reaction Ru(chd)(CO)3* → Ru(CO)3* + chd* on Ru(10-15) precovered with 5.9 CO per nm², 1.69 nm² cell, chd: 1,3-cyclohexadiene; optB88-vdW//rev-vdW-DF2 (remark: the same calculation in rev-vdW-DF2 missed its lab check on clean surfaces' barriers; the barrier may be far too high, as the path may not begin at the reactant's lowest pose; any barrier to entering the layer is left out; DFT didn't follow the whole path); transition-state level on the energy profile, with the gas-phase reactant as zero -2.39 eV